optB88-vdW//rev-vdW-DF2 predicts that CH3I on (110)-oriented tetragonal MoSi2 with a mixed Mo/Si terminating layer (remark: the same calculation in rev-vdW-DF2 missed its lab check on binding energies) has a ΔG_ads (harmonic approximation, 200 °C, 10 Pa) of 0.09 eV, a ΔG_ads (harmonic approximation, 300 °C, 10 Pa) of 0.31 eV and a ΔG_ads (harmonic approximation, 400 °C, 10 Pa) of 0.53 eV. RPBE gives Pd3 cluster on Ag(111) (lowest form found, unreacted with the surface) (remark: the same calculation in r2SCAN+rVV10 missed its lab check; this method wrongly makes the bulk metal magnetic) an excess energy per atom relative to the bulk metal of 0.74 eV. r2SCAN on HSE06 geometries predicts that the complex formed by interstitial H and a Mg-for-Al substitution in theta-aluminum(III) oxide (charge -1, spin 1/2, on the Al site with 6 O at a mean 1.93 Å, about C1 symmetry, nucleus: O with 1 H at 1.43 Å, 2 Al at 1.75 to 1.87 Å and 1 Mg at 2.06 Å, 1.43 Å from the atom with the most spin) (remark: this charge is never the stable one) has a CQ(¹⁷O) of 2.52 MHz and a spin-up minus spin-down electron count in the atom's Voronoi cell of 0.218 electrons. r2SCAN on r2SCAN+rVV10 geometries gives a freestanding (100)-oriented nonpolar Pbcn Hf0.5Zr0.5O2 thin film with a thickness of 8 cation layers (indexed on a 4.9 × 5.7 × 5.2 Å cell, Hf and Zr in alternate planes, bare) (remark: not checked against measurements; it may have no barrier to the lower form; only metastable) a surface energy σ (mean of both faces) of 2.03 J/m2, a ΔE_tot w.r.t. the bulk P21/c phase of 577.9 meV per cation and an absolute vacuum-level difference between the two surfaces of 0.00 eV. PBE0-D3(BJ) on r2SCAN+rVV10 geometries predicts that the reaction Ge-O + NH3 → Ge-NH2 + H-O of one molecule with one Ge-O bond in GeO2 (amorphous) (at one 1.76 Å bond picked as typical, with the attacked Ge bonded to O at 1.76, O at 1.76, O at 1.76 and O at 1.77 Å, and the leaving O to 2 Ge at an angle of 126° to the bond) (remark: barely checked against measurements; a learned potential made the glass; probably about 0.2 eV too low, to judge by coupled cluster on molecules; the highest of 2 saddles; includes a lasting rearrangement of the glass; a higher saddle may lie on the way) has an ETS (vs. free gas + empty glass) of 1.02 eV. HSE06 on r2SCAN geometries gives an O atom (neighbours Zn at 1.94 Å (which has 4 O), In at 2.06 Å (2 O), In at 2.10 Å (6 O); 3.34 Å from the defect) at an O vacancy holding one H (charge 0; as H on metal; the missing O was bonded to 1 In, 1 Ga and 1 Zn; nearest metals Ga at 1.7 Å, Zn at 1.9 Å, In at 2.5 Å, In at 3.7 Å and In at 3.9 Å) in amorphous InGaZnO_x (In/Ga/Zn molar ratio 2/1/1) (remark: not checked against measurements; a learned potential made the glass; it may ionize in a larger cell; this form is never the stable one in HSE06) a ¹⁷O isotropic hfcc of -60.1 MHz, a ¹⁷O hyperfine coupling Axx (smallest-magnitude principal value) of -47.8 MHz, a ¹⁷O hyperfine coupling Ayy (intermediate-magnitude principal value) of -48.6 MHz and a principal value of A(¹⁷O) with the largest magnitude of -84.0 MHz. HSE06-D3(BJ)//r2SCAN+rVV10 with a ωB97M-V cluster correction predicts that the etch step (*O)3SiF + HCl(g) + NH3(g) → (*O)2SiClF + *OH + NH3(g) (HCl breaking the Si-O back bond, with NH3 as the proton's relay) on hydroxylated (101) face of α-cristobalite (SiO2) bearing 4.9 Q³ silanols per nm² (1.63 nm² cell) (remark: r2SCAN+rVV10 missed its lab check on barriers; a higher saddle may lie on the way; the saddle covers only a later part of the step) has a transition-state energy relative to the separated reactants of 0.24 eV. r²SCAN gives Cl on O's site in amorphous In-Ga-Zn oxide (In:Ga:Zn = 5:1:3) (mean over sites) (remark: a learned potential made the glass; not checked against measurements; the sites that gave a value needn't be typical; some of the neutral vacancies are shallow in r2SCAN, and may ionise in a larger cell) a Fermi level, counted upwards from the conduction band minimum, at which the ion takes two electrons and parts into a neutral O vacancy and a distant ion (charge +1) of 0.76 eV. r2SCAN+rVV10 gives the ligand transfer F* + SiHCl(CH3)2 → Cl* + SiHF(CH3)2, which hands Cl to a top Ga atom (originally bonded to 3 N and 3 F) on GaN(0001), with three F for every four top Ga atoms (1.40 nm² cell) (remark: not checked against measurements; the polar slab has an unscreened field) an energy of the most strongly bound state found relative to the separated reactants of -2.15 eV. r2SCAN + Kubo-Greenwood on PBEsol geometries gives randomly placed Rh atoms on Ru sites in RuAl in Pm-3m (6.1 per 100 lattice sites, or 12% of the Ru sites, atoms at rest, averaged over directions) an electrical resistivity in the T → 0 limit of 4.2 micro-ohm cm and a residual resistivity per unit defect concentration of 0.68 μΩ cm per % of sites. B2GP-PLYP-D3(BJ)//ωB97X-D3(BJ) gives the gas-phase dissociative electron attachment e⁻ + Te(NEt2)(OH) → Te(OH)⁻ + NEt2 (remark: not checked against measurements) a thermochemical threshold Eth(0 K) of 0.26 eV. HSE06 gives interstitial vanadium in alpha-germanium (at the measured lattice, charge +1, spin 2, about Td symmetry, nucleus: Ge with 4 Ge at 2.44 to 2.45 Å, 6.19 Å from the atom with the most spin, mean of 12 alike) (remark: a mean over unlike nuclei or directions; the isotropic part lacks core polarization) a ⁷³Ge hyperfine principal value A1 (ordered by increasing magnitude) of -0.85 MHz, a ⁷³Ge hyperfine principal value A2 (ordered by magnitude) of -0.86 MHz and a principal component of A(⁷³Ge) with the largest absolute value of -0.94 MHz. r²SCAN predicts that the complex formed by interstitial H and a Hf-for-Y substitution in cubic yttrium sesquioxide in Ia-3 (charge -1, C1 symmetry, local vibrational mode: the 3rd highest of 3) has a mode kinetic energy fraction on the defect H of 0.94 and an angular deviation from ⟨111⟩ of the motion of the hydrogen atom in the defect of 4 °. rev-vdW-DF2 predicts that the reaction N2H4* → NH2NH* + H* on Ru(0001) precovered with 1.3 dmbd per nm² (1.59 nm² cell, dmbd: 2,3-dimethylbutadiene) (remark: this method missed its lab check on clean surfaces' barriers; the clean surface's cell may differ in width) has a ΔΔE_TS (covered − clean, each vs. gas phase) of 0.26 eV. r2SCAN on r2SCAN+rVV10 geometries gives one N2 molecule in WO3 (amorphous) (at one cell's bottleneck, centred 2.89 Å from the nearest atom of the undisturbed glass, closest contact N to O 3.00 Å) (remark: not checked against measurements; a learned potential made the glass; its cells are open ones, with large voids; what the saddle joins is unconfirmed; a lower path may be missing; counted from a lower form of the glass; the top is approximate, as no saddle converged) an energy barrier for diffusion along the easiest path through the glass (highest point minus lowest-energy site) of 0.09 eV. RPBE//r2SCAN+rVV10 gives the reaction HCl(g) → HCl(surface, split or whole) on HCl/4H-SiC(11-20) at 3.7 HCl nm⁻², from the clean surface (1.07 nm² cell) (remark: r2SCAN+rVV10 missed its lab check on metals) a mean ΔE_rxn from zero up to this coverage of -2.87 eV and a coverage-averaged reaction energy, 0.9 nm⁻² → this coverage of -2.90 eV. harmonic transition-state theory on RPBE//rev-vdW-DF2 predicts that the reaction CNH2* → NH2* + C* on Al/Cu-terminated η2-CuAl(001) (axes b < c < a) has a log10 of the rate constant of the forward reaction in s⁻¹ at 200 °C of 6.4, a log10 of the rate constant of the forward reaction in s⁻¹ at 300 °C of 7.7, a log10 of the rate constant of the forward reaction in s⁻¹ at 400 °C of 8.6 and a log10 kb (s⁻¹ per site, unit coverages) at 300 °C of -1.6. r²SCAN predicts that P segregated to the coincidence interface between Cu(111) and C-terminated 3C-SiC(-1-1-1) (one solute atom per 0.72 nm², matched at 13:9 surface cells, rotated by 13.9°, SiC strained by -1.4% and -1.4%) (remark: this method missed its lab check; an idealized interface, with no sites tried inside the SiC; includes a transfer of charge that parted faces wouldn't have) has a change in ideal work of separation per segregant atom, Rice-Wang thermodynamic model, segregant on the SiC fracture surface (negative if embrittling) of -0.87 eV and a change in ideal work of separation per unit area on solute segregation, solute remaining on the SiC surface of -0.19 J/m2. r²SCAN predicts that C bound to the N vacancy in divanadium nitride in P-31m (the lowest of the inequivalent N sites) (remark: not checked against measurements; the lowest interstitial has a host atom off its site, which may take a high barrier to reach; in the undisturbed crystal it would dissolve less, bind to vacancies more strongly and perhaps move faster) has a log₁₀ cv for 50% C trapping at 100 °C (cv in vacancies per host atom) of -30.3, a log₁₀ cv for 50% C trapping at 400 °C (cv in vacancies per host atom) of -16.7 and a log₁₀ cv for 50% C trapping at 800 °C (cv in vacancies per host atom) of -10.4. r²SCAN gives a near-interface H-decorated P_Si defect in the polar-face SiO2/4H-SiC stack (0.8 Å into the 4H-SiC from interface 1, the Si face, (0001), of 4H-SiC against SiO2) (remark: one site in one model; not checked against measurements) an energy change on passivation with the atomic chemical potential set by H2 molecules and the Fermi level at the center of the 4H-SiC bandgap (negative if energy is released) of -0.24 eV. HSE06 gives vanadium (V, which isn't a vacancy) on Al's site in InAl7N8 in Cm (an ordered alloy, on the 4b site with 4 N neighbours at a mean 1.90 Å) (remark: this method missed its lab check) a q_max (stable charge states) of 2 e and a lower end of the stable charge-state range of -1 e. PBEsol on HSE06 geometries gives a Co-for-Ti substitution in rutile titanium(IV) oxide (charge +2, spin 3/2, about Cs symmetry, nucleus: O with 3 Ti at 1.94 to 1.97 Å, 3.31 Å from the atom with the most spin, mean of 2 alike) (remark: a lower, rearranged state exists) a ¹⁷O A_iso of -0.79 MHz, a ¹⁷O anisotropic hfi parameter (A∥ − a)/2 of -1.57 MHz, a CQ(¹⁷O) of 0.87 MHz and a spin-up minus spin-down electron count in the atom's Voronoi cell of 0.029 electrons. r²SCAN gives an O atom (of a hydroxyl; neighbours In at 2.24 Å (which has 6 O), In at 2.28 Å (6 O), In at 2.34 Å (6 O); H at 0.996 Å; 1.0 Å from the defect) at interstitial H (charge +1; as a hydroxyl; nearest metals Zn at 2.4 Å, In at 2.5 Å, In at 2.6 Å, In at 2.7 Å and In at 3.0 Å) in amorphous InGaZnO_x (In/Ga/Zn molar ratio 5/1/6) (remark: such values missed their lab check; a learned potential made the glass; the structure isn't a minimum in HSE06) a C_Q(¹⁷O) of -4.79 MHz and a quadrupolar asymmetry parameter ηQ of 0.05. HSE06 predicts that Sc on Ge's site in Ge4Se3S in P-1 (an ordered alloy, on the 2i site with 1 S + 2 Se neighbours at a mean 2.53 Å) (remark: a further charge may be stable; this method missed its lab check) has a q_max (stable charge states) of 1 e and a lower end of the stable charge-state range of 0.00 e. r2SCAN on r2SCAN+rVV10 geometries predicts that a freestanding Hf0.5Zr0.5O2 membrane with (-111) faces and 6 cation layers, derived from the monoclinic P21/c polymorph (Hf and Zr in alternate planes, with 2 H2O taken up on each face, doped with 2 Y for Hf and 1 O vacancy per 44 Å² cell, dopants in the outermost cation layer at the face with the higher vacuum level before doping) (remark: not checked against measurements; sensitive to the arrangement of H) has a doping-induced change in the vacuum-level step (face with the higher undoped vacuum level minus face with the lower) of -1.48 eV. r2SCAN with HSE06 band edges predicts that an Ir-for-Ti substitution in cubic strontium titanium trioxide in Pm-3m (remark: not converged with the cell's size; spin-orbit coupling matters here, and is left out; less sure for a partly filled d or f shell; the host's gap is unsure) has a (2+/3+) thermodynamic transition level above the valence band edge of 0.59 eV and a (2+/3+) thermodynamic transition level below the conduction band edge of 2.74 eV. ωB97M-V/SMD//B3LYP-D4 with no outer waters predicts that [Zn(C6H5N3)2(H2O)4]²⁺(aq) (octahedral, singlet, ligand bound by 2 ring N, protonated at ring N ×2; ligand, in any protonation state: benzotriazole) has a Wiberg bond index (WBI) for Zn–N(ligand ring) of 0.14 and a Zn–O(water) Wiberg bond order of 0.10. RPBE on r2SCAN geometries predicts that Mo diffusion via vacancies in tantalum(III) nitride in P-62m (on Ta's site, paired with a vacancy of Ta, rich limits set by the pure elements or spontaneous vacancies, ignoring other compounds) (remark: the same calculation in r2SCAN missed its lab check; may not be converged with the cell's size; diffusion in real samples may be far faster) has a Q with thermal equilibrium vacancies (Ta-rich limit) of 5.97 eV and a Q with thermal equilibrium vacancies (N-rich limit) of 4.00 eV. optB88-vdW//rev-vdW-DF2 gives Cp adsorbed on Si-terminated PtSi(011) (axes b < a < c) precovered with 15.8 Si per nm² (1.58 nm² cell) (remark: the same calculation in rev-vdW-DF2 missed its lab check on clean surfaces; the search may have missed a lower arrangement of the layer) a ΔE_form (ref. CH4(g) and H2(g)) of 4.60 eV and a change in adsorption energy relative to the clean surface (positive = weaker binding) of -0.22 eV. rev-vdW-DF2 predicts that aniline adsorbed on Cu(100), with half a layer of Cl in fourfold hollows (c(2×2)) (coverage 0.99 per nm², intact) (remark: not checked against measurements) has an adsorption energy, defined as E(adsorbate/surface) − E(surface) − E(free adsorbate) of -0.49 eV. r2SCAN on HSE06 geometries predicts that C on O's site next to Zr on Hf's site in monoclinic HfO2 in P21/c (charge +3, spin 1/2, on the O site with 3 Hf at a mean 2.08 Å, about C1 symmetry, nucleus: Hf with 7 O at 2.07 to 2.20 Å, 2.91 Å from the atom with the most spin) has a spin-up minus spin-down electron count in the atom's Voronoi cell of 0.009 electrons. ωB97X-D3(BJ) gives the ligand redistribution RhH(CO)4(g) + Ga(CH3)3(g) → Rh(CH3)(CO)4(g) + GaH(CH3)2(g) a Rh-C distance (new bond, first product) of 2.13 Å, a BO_Mayer(Rh–C) of the new bond in product 1 of 0.88, a Hirshfeld atomic charge of rhodium in product 1 of 0.21 e, an interatomic distance R(Ga-H) of the newly created bond in the second product of 1.58 Å, a Ga-H Mayer BO (bond formed, product 2) of 0.94 and a q(Ga) (Hirshfeld, second product) of 0.47 e.